Calculated properties

At the DFT-r2SCAN level, hexagonal La1 Pt5 (P6/mmm) shows a bulk modulus of 195 GPa.
According to r2SCAN, for its lowest face, Ti2In2N (R-3m) has a surface energy of 0.80 J/m² and a work function of 3.97 eV.
According to DFT-r2SCAN, rhombohedral Rh1 Sr1 (R-3m) has a formation energy of -0.23 eV per atom.
According to DFT-r2SCAN, neutral V_Li in tetragonal Br1 Cl2 Li7 O2 (I4/mmm) has a change of the net moment by a vacancy of 1 μB.
According to DFT-HSE06, K4CdAs2 (R-3m) has a calculated least direct gap of 1.29 eV, a calculated band gap with spin-orbit coupling of 1.19 eV, a density of 2.54 g/cm³ and an energy above competing phases of -52 meV/atom.
According to band alignment (HSE06, as a correction to r2SCAN), the (010) surface of Ca2MoO4 (Pbca) (against: GaN) has a barrier for electrons from GaN by HSE06 of 0.71 eV, a barrier for holes from GaN by HSE06 of -2.18 eV and a limiting barrier from GaN by HSE06 of -2.18 eV.
At the r2SCAN+DMFT at 600 K with a fixed double counting level, D019 Co3Pt (P63/mmc) (double counting: fixed, kelvin: 600) shows a magnetic ions' share of the states at the poorer edge of the gap by DMFT, taken as 0 if there is no gap or a wide band sets it of 0.00 %.
At the r2SCAN+rVV10 level, the tetragonal Ba6 H1 O1 Rb2 Sb5 (0 0 1) surface (I4/mcm) shows a surface energy of 0.47 J/m².